First-principles data

## Sc3SiTe2 (C2/m), Zn substituting for Si, 1 in 6
r2SCAN results
density of electronic states g(E) within roughly 0.4 eV on either side of the Fermi level: 0.420 states/eV per atom

## ordered PtSe1.5Te0.5 (Pm)
rev-vdW-DF2 results
density of electronic states g(E) within roughly 0.4 eV on either side of the Fermi level: 0.327 states/eV per atom